First-principles data

| Crystal | Space group | Functional | Result | measured |
|---|---|---|---|---|
| cubic gadolinium sesquioxide | - | r²SCAN | energy of formation -3.7 eV per atom | formation enthalpy = -1819.6 kJ/mol (298.15 K) |
| GaMoO₇V | Ama2 | GGA-PBE | net moment 0.0 μB per atom | - |
| H₅NSi | Cmc2₁ | r2SCAN+D4 | calculated least direct gap 4.76 eV | - |
| CaCu₂O₄Sr | I4̄2m | GGA-PBE | energy of formation -1.7 eV per atom | - |
| AsMnRb | P4/nmm | HSE | calculated least direct gap 1.55 eV; density 4.30 g/cm³ | - |
| AsFeLaN | P4/nmm | r²SCAN | volume 20 Å³ per atom | - |
| AsHgSi₇Tl | R3m | r2SCAN+rVV10 | bulk modulus 44 GPa | - |
| CK₄O₅ | P1̄ | r²SCAN | energy of formation -1.6 eV per atom | - |